## SrMgZnF$_{6}$ [P312]
DFT (r2SCAN) results
remark: doubtful: it includes the strain energy of another functional's geometry
energy of mixing from SrZn2F6 and SrMg2F6 in the P-31m structure: 0.658 meV/atom